When AgAlSeSO8 [Cm] is calculated with r2SCAN meta-GGA (remark: doubtful), the harmonic mean of the directional hole effective masses is 4.142 m₀.

When MgAs2 [Pna21] is calculated with GLLB-SC, the harmonic mean of the directional hole effective masses is 0.974 m₀.

When Mn3Al3Si2Ge [Fmm2] is calculated with TM (remark: doubtful: the cell isn't fully relaxed), the harmonic mean of the directional hole effective masses is 1.114 m₀ and the enthalpy of mixing ΔH_mix from the I4mm end members MnAlSi and MnAlGe is 7.388 meV/atom.

We ran r2SCAN meta-GGA on BaPb4Se5 [Immm] (remark: doubtful) and found that its harmonic mean of the directional hole effective masses is 0.278 m₀.

When InGeS3 [C2/m] is calculated with r²SCAN+D3(BJ)-ATM, the harmonic mean of the directional hole effective masses is 0.861 m₀.

We ran optPBE-vdW on Cs2CaI4 [I4/mmm] and found that its harmonic mean of the directional hole effective masses is 1.797 m₀.

When Tl3AgAl2F10 [Pmm2] is calculated with vdW-DF3-opt1 (remark: doubtful), the harmonic mean of the directional hole effective masses is 4.929 m₀.

When Cd6TeS4Se [Cm] is calculated with DFT-LDA (remark: doubtful), the harmonic mean of the directional hole effective masses is 0.208 m₀.

We ran rVV10 on an isolated sheet of MoTe2 [P-6m2] (2 layers) (remark: doubtful) and found that its harmonic mean of the directional hole effective masses is 4.888 m₀.

We ran MGGAC on an isolated sheet of HfS2 [R-3m] (2 layers) and found that its harmonic mean of the directional hole effective masses is 0.290 m₀.

We ran HSE06 hybrid DFT on ordered WSe0.5Te1.5 [Pmc2_1] (remark: doubtful) and found that its harmonic mean of the directional hole effective masses is 1.047 m₀.

When In4HfSn2O12 [P1] is calculated with DFT (PBEsol) (remark: doubtful), the harmonic mean of the directional hole effective masses is 3.674 m₀.

We ran DFT (PBEsol) on BaMg2P2O8 [P-3] (remark: doubtful) and found that its harmonic mean of the directional hole effective masses is 5.967 m₀.

When Ga3Al2P4Sb [Imm2] is calculated with DFT (PBEsol) (remark: doubtful), the harmonic mean of the directional hole effective masses is 0.371 m₀.

When Ca6HfO8 [Fm-3m] is calculated with DFT (PBEsol), the harmonic mean of the directional hole effective masses is 1.266 m₀, the shear modulus (VRH average) is 72.94 GPa, the E_Hill is 178.8 GPa, the c11 is 205.2 GPa, the c12 is 60.15 GPa and the c44 is 73.23 GPa.

When Ag2CdSnTe2SSe [P1] is calculated with TASK, the harmonic mean of the directional hole effective masses is 0.291 m₀ and the median photon energy hν for optical transitions is 4.922 eV.